Task: estimate the rev-vdW-DF2 result for the band of the O-H stretch of hydrogen-bonded OH bonded to Si (one mode per cell) at the reacting site after the step Hf-O-H* + ZrCl4 → Hf-O-ZrCl3* + HCl (earlier: HfCl4 binds at O-H and loses Cl as HCl, then H2O replaces the grafted group's Cl with OH, releasing HCl (three times)) on low-cristobalite SiO2(101) (single-silanol coverage: 4.9 nm⁻²) (supercell cross-section 1.6 nm²) (remark: not checked against measurements; the product may have lower forms).
Answer: integrated IR absorption intensity per cell, polarised along the surface normal 140 km/mol

Task: estimate the GGA-PBEsol result for the band of the umbrella of CH3 bonded to N (mixed with the antisymmetric deformation of CH3 bonded to N; 3 modes per cell) at the reacting site after the step Si-H* + Hf(NEtMe)4 → Si-Hf(NEtMe)3* + HNEtMe on Si(111) slab with a single H atom adsorbed on every top-layer atom (supercell cross-section 1.2 nm²) (remark: not checked against measurements; the product may have lower forms).
Answer: integrated IR absorption intensity per cell, polarised along the surface normal 3.2 km/mol

Task: estimate the rev-vdW-DF2 result for the band of the rock of CH3 bonded to Si (the 3rd highest in wavenumber of 4 such; one mode per cell) at the reacting site after the step N-H* + SiMe3(NMe2) → N-SiMe2(NMe2)* + CH4 on (0001) face of beta-Si3N4 carrying 6.0 NH2 sites and 6.0 NH sites per nm² (supercell cross-section 1.5 nm²) (remark: not checked against measurements; the product may have lower forms).
Answer: integrated IR absorption intensity per cell, polarised along the surface normal 0.0 km/mol